First-principles data

Calculations on NbPdS2 (P-6m2) with PBEsol yield an elastic Debye temperature of 365.6 K.